Calculations on the cyclic adsorbate cyclo[CH2CH2CHCHCH] on a Mo(110) slab with rev-vdW-DF2 yield a minimum bond length from adsorbed-species carbon to surface molybdenum of 2.15 Å and a max. C-C bond length (adsorbate) of 1.56 Å.